First-principles data

At the PBEsol on r2SCAN+rVV10 geometries level, a shorted capacitor of polar (Pca21) Hf0.5Zr0.5O2 (111) between Ru(0001) electrodes (6 cation planes thick, ordered alloy, hcp Ru strained to fit the film, abrupt single-domain model, polarization counted from cubic fluorite, with Zn in place of all the outermost cations and 1 O removed for each outermost cation at its top interface, polarized toward the top interface) (remark: not checked against measurements) shows a change in the top electron barrier on going from the stoichiometric to the off-stoichiometric interface of 0.55 eV. At the RPBE on r2SCAN+rVV10 geometries level, a shorted capacitor of polar (Pca21) Hf0.5Zr0.5O2 (001) between W(110) electrodes (8 cation planes thick, ordered alloy, bcc W strained to fit the film, single domain, polarization counted from cubic fluorite, with Sn in place of all the outermost cations at its top interface, polarized away from the top interface) (remark: not checked against measurements; an interface reacted) shows a change in the top electron barrier on going from the stoichiometric to the off-stoichiometric interface of 0.76 eV. At the LDA on r2SCAN+rVV10 geometries level, a shorted capacitor of polar (Pca21) Hf0.5Zr0.5O2 (001) between Mo(110) electrodes (8 cation planes thick, ordered alloy, bcc Mo strained to fit the film, abrupt single-domain model, polarization counted from cubic fluorite, with Mg in place of all the outermost cations and 1 O removed for each outermost cation at its top interface, polarized away from the top interface) (remark: not checked against measurements; the film became distorted at an interface) shows a change in the top electron barrier on going from the stoichiometric to the off-stoichiometric interface of 0.87 eV. According to r2SCAN+rVV10, a ferroelectric o-phase (Pca21) ZrO2 (001) layer between two grounded Mo (110) contacts (8 cation planes thick, bcc Mo strained to fit the film, abrupt single-domain model, polarization counted from cubic fluorite, with 1 O added for each outermost cation at its top interface, polarized toward the top interface) (remark: not checked against measurements) has a change in the top electron barrier on going from the stoichiometric to the off-stoichiometric interface of 0.02 eV.